Ca<sub>5</sub>Fe<sub>2</sub>Cd [I4/mcm]
functional: GGA-PBE
formation enthalpy: 0.1 eV per atom

SnSi5C6 [P3m1], -3.6% biaxial strain in the (10-10) plane
functional: MACE-MPA-0 (machine-learned potential)
atomic volume: 11 Å3/atom

CoNiCuAl<sub>3</sub> [Pm]
functional: MACE-MPA-0 (machine-learned potential)
incompressibility: 162 GPa

CoPt<sub>2</sub>Cu<sub>2</sub> [R3m]
functional: PET-OMat-S (machine-learned potential)
lowest ω<sub>opt</sub>(Γ) (< 0 if imaginary): 43.63 cm^-1